DFT results

Within SevenNet-l3i5 (machine-learned potential), CsCl-type cobalt monosilicide is found to have an energy relative to the P213 structure of 194.1 meV/atom.
ruthenium monosilicide (No. 216) was studied in r2SCAN, where its energy relative to the P213 structure equals 926.0 meV/atom.
manganese monosilicide (No. 194) (wurtzite starting geometry) was studied in r2SCAN (remark: doubtful: it includes the strain energy of another functional's geometry), where its energy relative to the P213 structure equals 575.8 meV/atom.
Within PBE, FeSi (P63/mmc) (started as NiAs type) (remark: doubtful: it includes the strain energy of another functional's geometry) is found to have an energy relative to the P213 structure of 175.4 meV/atom.
Within PBE+D3(BJ), rutile-type silica is found to have an energy relative to the P213 structure of 1.41 meV/atom.